[hybrid DFT (HSE06)] AlN, Mg-Ti pair (Mg_Al–Ti_Al), charge -1, spin 1/2, about Cs symmetry, nucleus: Al with 4 N at 1.85 to 1.89 Å, 3.03 Å from the atom with the most spin, mean of 2 alike: ²⁷Al CQ = -3.45 MHz, electric field gradient asymmetry parameter = 0.78, N↑ − N↓ in the atom's Voronoi cell = 0.004 electrons, s-projected spin magnetization within the atom's PAW sphere = 0.002 electrons, p-projected spin magnetization within the atom's PAW sphere = 0.001 electrons, d-orbital spin population in the atom's PAW sphere = 0.001 electrons
[DD-PBE0 on HSE06 geometries] theta-Al2O3 (space group C2/m), N on O's site next to interstitial H, charge +1, spin 1/2, on the O site with 3 Al at a mean 1.79 Å, about C1 symmetry, nucleus: Al with 3 O at 1.75 to 1.79 Å and 1 N at 1.83 Å, 1.83 Å from the atom with the most spin (remark: this charge is never the stable one): ²⁷Al CQ = 5.80 MHz, N↑ − N↓ in the atom's Voronoi cell = 0.004 electrons